According to r2SCAN meta-GGA, the H_i defect in orthorhombic Gd1 Li1 O2 (space group Pnma, #62) has a relaxation volume of one H interstitial of 3.7 Å^3 and a net cell magnetic moment change ΔM for one added H atom of 1 μB.
At the r2SCAN meta-GGA level, interstitial H in Hf2IrGa8 (space group P4/mmm) shows a relaxation volume of one H interstitial of 3.8 Å^3 and a net cell magnetic moment change ΔM for one added H atom of 0.00 μB.